- shorted PbTiO₃-based FeCAP (P4mm phase, (001) orientation) with Pt(001) electrodes, 17 cation planes thick, ending in TiO2, fcc Pt strained to fit the film, abrupt single-domain model, with Zr in place of all the outermost cations at its top interface, polarized away from the top interface, planes counted from the interface that the polarization points away from: r2SCAN+rVV10 (remark: not checked against measurements) density of states at the Fermi level in cation plane 1 0.025 per eV per cation, density of states at the Fermi level in cation plane 2 0.0041 per eV per cation, density of states at the Fermi level in cation plane 3 0.0015 per eV per cation, density of states at the Fermi level in cation plane 4 7.9e-05 per eV per cation, density of states at the Fermi level in cation plane 5 2.1e-05 per eV per cation, density of states at the Fermi level in cation plane 6 2.4e-06 per eV per cation
- shorted KNbO₃-based FeCAP (P4mm phase, (001) orientation) with V(001) electrodes, 17 cation planes thick, ending in NbO2, bcc V strained to fit the film, abrupt single-domain model, planes counted from the interface that the polarization points away from: r2SCAN+rVV10 (remark: not checked against measurements; the electrode is strained by up to 5.8%) density of states at the Fermi level in cation plane 1 0.53 per eV per cation, density of states at the Fermi level in cation plane 2 0.0047 per eV per cation, density of states at the Fermi level in cation plane 3 0.032 per eV per cation, density of states at the Fermi level in cation plane 4 0.00057 per eV per cation, density of states at the Fermi level in cation plane 5 0.0030 per eV per cation, density of states at the Fermi level in cation plane 6 4.2e-05 per eV per cation
- slab of Pca2_1 Hf₀.₅Zr₀.₅O₂(001) in contact on both sides with the Si face of short-circuited MoSi₂(001) electrodes, 8 cation planes thick, ordered alloy, tetragonal MoSi2 strained to fit the film, abrupt single-domain model, polarization counted from cubic fluorite, planes counted from the interface that the polarization points away from: r2SCAN+rVV10 (remark: not checked against measurements) density of states at the Fermi level in cation plane 1 0.059 per eV per cation, density of states at the Fermi level in cation plane 2 0.0023 per eV per cation, density of states at the Fermi level in cation plane 3 0.00016 per eV per cation, density of states at the Fermi level in cation plane 4 1.4e-05 per eV per cation, density of states at the Fermi level in cation plane 5 3.2e-05 per eV per cation, density of states at the Fermi level in cation plane 6 0.00039 per eV per cation
- short-circuited Au(111)/wurtzite ZnO(0001)/Au(111) capacitor, single-domain film of 8 cation layers, sharp interfaces, fcc Au electrodes strained to the film lattice, layer 1 at the interface P points away from: r2SCAN+rVV10 (remark: not checked against measurements; an electrode reconstructed) density of states at the Fermi level in cation plane 1 0.0082 per eV per cation, density of states at the Fermi level in cation plane 2 0.00086 per eV per cation, density of states at the Fermi level in cation plane 3 8.1e-05 per eV per cation, density of states at the Fermi level in cation plane 4 1.1e-05 per eV per cation, density of states at the Fermi level in cation plane 5 3.2e-05 per eV per cation, density of states at the Fermi level in cation plane 6 0.00026 per eV per cation
- a shorted capacitor of polar (Pca21) HfO2 (001) between V-ended VN(111) electrodes, 8 cation planes thick, rock-salt VN strained to fit the film, abrupt single-domain model, polarization counted from cubic fluorite, planes counted from the interface that the polarization points away from: r2SCAN+rVV10 (remark: not checked against measurements) density of states at the Fermi level in cation plane 1 0.095 per eV per cation, density of states at the Fermi level in cation plane 2 0.0040 per eV per cation, density of states at the Fermi level in cation plane 3 0.00038 per eV per cation, density of states at the Fermi level in cation plane 4 3.4e-05 per eV per cation, density of states at the Fermi level in cation plane 5 5.7e-05 per eV per cation, density of states at the Fermi level in cation plane 6 0.00066 per eV per cation
- short-circuited Pt(111)/wurtzite Al₀.₆₇Sc₀.₃₃N(0001)/Pt(111) capacitor, 8 cation planes thick, ordered alloy with zigzag chains of the rarer cation, fcc Pt strained to fit the film, single domain, with 1 N added for each outermost cation at its top interface, polarized away from the top interface, planes counted from the interface that the polarization points away from: r2SCAN+rVV10 (remark: not checked against measurements; an interface reacted) density of states at the Fermi level in cation plane 1 0.018 per eV per cation, density of states at the Fermi level in cation plane 2 0.0011 per eV per cation, density of states at the Fermi level in cation plane 3 0.00019 per eV per cation, density of states at the Fermi level in cation plane 4 5.6e-05 per eV per cation, density of states at the Fermi level in cation plane 5 0.00041 per eV per cation, density of states at the Fermi level in cation plane 6 0.00090 per eV per cation
- a shorted capacitor of polar (Pca21) Hf0.5Zr0.5O2 (001) between Mo(110) electrodes, 8 cation planes thick, ordered alloy, bcc Mo strained to fit the film, abrupt single-domain model, polarization counted from cubic fluorite, with W in place of all the outermost cations and 1 O added for each outermost cation at its top interface, polarized away from the top interface, planes counted from the interface that the polarization points away from: r2SCAN+rVV10 (remark: not checked against measurements; the film became distorted at an interface) density of states at the Fermi level in cation plane 1 0.75 per eV per cation, density of states at the Fermi level in cation plane 2 0.016 per eV per cation, density of states at the Fermi level in cation plane 3 0.0010 per eV per cation, density of states at the Fermi level in cation plane 4 7.6e-05 per eV per cation, density of states at the Fermi level in cation plane 5 4.3e-05 per eV per cation, density of states at the Fermi level in cation plane 6 0.00055 per eV per cation
- (001)-oriented polar orthorhombic Hf₀.₅Zr₀.₅O₂ film (space group Pca2_1) between two short-circuited TiN(110) electrodes, 8 cation planes thick, ordered alloy, rock-salt TiN strained to fit the film, abrupt single-domain model, polarization counted from cubic fluorite, planes counted from the interface that the polarization points away from: r2SCAN+rVV10 (remark: not checked against measurements) density of states at the Fermi level in cation plane 1 0.039 per eV per cation, density of states at the Fermi level in cation plane 2 0.0020 per eV per cation, density of states at the Fermi level in cation plane 3 0.00017 per eV per cation, density of states at the Fermi level in cation plane 4 2.2e-05 per eV per cation, density of states at the Fermi level in cation plane 5 8.1e-05 per eV per cation, density of states at the Fermi level in cation plane 6 0.00092 per eV per cation
- orthorhombic (Pca2_1) Hf₀.₅Zr₀.₅O₂(001) ferroelectric capacitor with W(110) electrodes at zero bias, 8 cation planes thick, ordered alloy, bcc W strained to fit the film, abrupt single-domain model, polarization counted from cubic fluorite, with 1/2 H added for each outermost cation at its top interface, polarized away from the top interface, planes counted from the interface that the polarization points away from: r2SCAN+rVV10 (remark: not checked against measurements) density of states at the Fermi level in cation plane 1 0.083 per eV per cation, density of states at the Fermi level in cation plane 2 0.0044 per eV per cation, density of states at the Fermi level in cation plane 3 0.00017 per eV per cation, density of states at the Fermi level in cation plane 4 1.7e-05 per eV per cation, density of states at the Fermi level in cation plane 5 4.5e-05 per eV per cation, density of states at the Fermi level in cation plane 6 0.00058 per eV per cation
- short-circuited W(110)/wurtzite GaN(0001)/W(110) capacitor, 8 cation planes thick, bcc W strained to fit the film, single domain, planes counted from the interface that the polarization points away from: r2SCAN+rVV10 (remark: not checked against measurements; an interface reacted) density of states at the Fermi level in cation plane 1 0.053 per eV per cation, density of states at the Fermi level in cation plane 2 0.0036 per eV per cation, density of states at the Fermi level in cation plane 3 0.00060 per eV per cation, density of states at the Fermi level in cation plane 4 0.00026 per eV per cation, density of states at the Fermi level in cation plane 5 0.00072 per eV per cation, density of states at the Fermi level in cation plane 6 0.0033 per eV per cation
- (111)-oriented polar orthorhombic HfO₂ (space group Pca2_1) between short-circuited nitrogen-terminated WN(0001) electrodes, 6 cation monolayers, NiAs-structured WN epitaxially strained to the film, atomically sharp interfaces, single domain, P measured from cubic fluorite, layers counted from the interface P points away from: r2SCAN+rVV10 (remark: not checked against measurements; the electrode is strained by up to 5.0%; an electrode reconstructed) density of states at the Fermi level in cation plane 1 0.0037 per eV per cation, density of states at the Fermi level in cation plane 2 0.00022 per eV per cation, density of states at the Fermi level in cation plane 3 1.4e-05 per eV per cation, density of states at the Fermi level in cation plane 4 8e-05 per eV per cation, density of states at the Fermi level in cation plane 5 0.0015 per eV per cation, density of states at the Fermi level in cation plane 6 0.032 per eV per cation
- a shorted capacitor of wurtzite Al0.67Sc0.33N (0001) between B-ended ZrB2(0001) electrodes, 8 cation planes thick, ordered alloy with zigzag chains of the rarer cation, AlB2-type ZrB2 strained to fit the film, abrupt single-domain model, planes counted from the interface that the polarization points away from: r2SCAN+rVV10 (remark: not checked against measurements) density of states at the Fermi level in cation plane 1 0.0099 per eV per cation, density of states at the Fermi level in cation plane 2 0.00039 per eV per cation, density of states at the Fermi level in cation plane 3 3.8e-05 per eV per cation, density of states at the Fermi level in cation plane 4 1.4e-05 per eV per cation, density of states at the Fermi level in cation plane 5 6.9e-05 per eV per cation, density of states at the Fermi level in cation plane 6 0.00043 per eV per cation
- a shorted capacitor of wurtzite Al0.67Sc0.33N (0001) between Mo(110) electrodes, 8 cation planes thick, ordered alloy with zigzag chains of the rarer cation, bcc Mo strained to fit the film, abrupt single-domain model, planes counted from the interface that the polarization points away from: r2SCAN+rVV10 (remark: not checked against measurements) density of states at the Fermi level in cation plane 1 0.042 per eV per cation, density of states at the Fermi level in cation plane 2 0.0045 per eV per cation, density of states at the Fermi level in cation plane 3 0.00059 per eV per cation, density of states at the Fermi level in cation plane 4 0.00010 per eV per cation, density of states at the Fermi level in cation plane 5 0.00027 per eV per cation, density of states at the Fermi level in cation plane 6 0.0013 per eV per cation
- short-circuited Rh/o-Hf₀.₅Zr₀.₅O₂/Rh heterostructure (polar Pca2_1 phase, all layers (111)-oriented), 6 cation layers, ordered alloy, fcc Rh strained to match the film, abrupt interfaces, single domain, polarization referenced to cubic fluorite, layers numbered along the polarization direction: r2SCAN+rVV10 (remark: not checked against measurements) density of states at the Fermi level in cation plane 1 0.050 per eV per cation, density of states at the Fermi level in cation plane 2 0.0029 per eV per cation, density of states at the Fermi level in cation plane 3 0.00014 per eV per cation, density of states at the Fermi level in cation plane 4 0.00021 per eV per cation, density of states at the Fermi level in cation plane 5 0.0043 per eV per cation, density of states at the Fermi level in cation plane 6 0.078 per eV per cation
- a shorted capacitor of wurtzite Al0.67Sc0.33N (0001) between N-ended HfN(111) electrodes, 8 cation planes thick, ordered alloy with zigzag chains of the rarer cation, rock-salt HfN strained to fit the film, abrupt single-domain model, planes counted from the interface that the polarization points away from: r2SCAN+rVV10 (remark: not checked against measurements; an electrode reconstructed) density of states at the Fermi level in cation plane 1 2.3e-05 per eV per cation, density of states at the Fermi level in cation plane 2 2.3e-06 per eV per cation, density of states at the Fermi level in cation plane 3 5.4e-07 per eV per cation, density of states at the Fermi level in cation plane 4 6.9e-07 per eV per cation, density of states at the Fermi level in cation plane 5 3.7e-06 per eV per cation, density of states at the Fermi level in cation plane 6 2.3e-05 per eV per cation
- slab of Pca2_1 ZrO₂(001) in contact on both sides with the Si face of short-circuited NiSi₂(001) electrodes, 8 cation planes thick, fluorite-type NiSi2 strained to fit the film, abrupt single-domain model, polarization counted from cubic fluorite, planes counted from the interface that the polarization points away from: r2SCAN+rVV10 (remark: not checked against measurements; the electrode is strained by up to 5.8%; an electrode reconstructed) density of states at the Fermi level in cation plane 1 0.039 per eV per cation, density of states at the Fermi level in cation plane 2 0.0025 per eV per cation, density of states at the Fermi level in cation plane 3 0.00015 per eV per cation, density of states at the Fermi level in cation plane 4 1.6e-05 per eV per cation, density of states at the Fermi level in cation plane 5 4.7e-05 per eV per cation, density of states at the Fermi level in cation plane 6 0.00066 per eV per cation
- orthorhombic (Pca2_1) ZrO₂(001) ferroelectric capacitor with V(110) electrodes at zero bias, 8 cation planes thick, bcc V strained to fit the film, abrupt single-domain model, polarization counted from cubic fluorite, planes counted from the interface that the polarization points away from: r2SCAN+rVV10 (remark: not checked against measurements) density of states at the Fermi level in cation plane 1 0.15 per eV per cation, density of states at the Fermi level in cation plane 2 0.014 per eV per cation, density of states at the Fermi level in cation plane 3 0.0014 per eV per cation, density of states at the Fermi level in cation plane 4 0.00054 per eV per cation, density of states at the Fermi level in cation plane 5 0.0019 per eV per cation, density of states at the Fermi level in cation plane 6 0.021 per eV per cation
- shorted ferroelectric capacitor of (001)-oriented HfO₂ (space group Pca2_1) with VO₂-terminated SrVO₃(001) electrodes, 8 cation planes thick, cubic perovskite SrVO3 strained to fit the film, abrupt single-domain model, polarization counted from cubic fluorite, planes counted from the interface that the polarization points away from: r2SCAN+rVV10 (remark: not checked against measurements; the electrode is strained by up to 7.2%; an electrode reconstructed) density of states at the Fermi level in cation plane 1 0.043 per eV per cation, density of states at the Fermi level in cation plane 2 0.0018 per eV per cation, density of states at the Fermi level in cation plane 3 0.00016 per eV per cation, density of states at the Fermi level in cation plane 4 1.4e-05 per eV per cation, density of states at the Fermi level in cation plane 5 3.2e-05 per eV per cation, density of states at the Fermi level in cation plane 6 0.00036 per eV per cation
- a shorted capacitor of wurtzite GaN (0001) between N-ended HfN(111) electrodes, 8 cation planes thick, rock-salt HfN strained to fit the film, abrupt single-domain model, planes counted from the interface that the polarization points away from: r2SCAN+rVV10 (remark: not checked against measurements; an electrode reconstructed) density of states at the Fermi level in cation plane 1 0.012 per eV per cation, density of states at the Fermi level in cation plane 2 0.00085 per eV per cation, density of states at the Fermi level in cation plane 3 0.00018 per eV per cation, density of states at the Fermi level in cation plane 4 3.5e-05 per eV per cation, density of states at the Fermi level in cation plane 5 8.3e-05 per eV per cation, density of states at the Fermi level in cation plane 6 0.00030 per eV per cation